DFT results

Crystal  Space group  Functional  Remark  Total-energy difference E − E_Cmce [meV/atom]
CSe$_2$ (carbon diselenide)  P$\bar{3}$m1  SOGGA11  doubtful: it includes the strain energy of another functional's geometry  614.9